Simulation summary

- bare rutile SnO2(110), surface Sn atom (bonded to 5 O, and to O of the adsorbate; 1.5 Å below the adsorbate-free surface's top heavy atom; one of 2 alike) beside reacted HCOOH (split into CHO2 (on Sn) and H (on O)), coverage 0.78 per nm²: PBEsol ΔSCF on r²SCAN+rVV10 geometries (remark: its lab check passed, but had no case like this; its calibration, in a metal, may not carry over; other products may be lower) Sn 3d5/2 core ionization energy (relative to the vacuum level of the surface with no adsorbate, calibrated using one experimental peak) 492.97 eV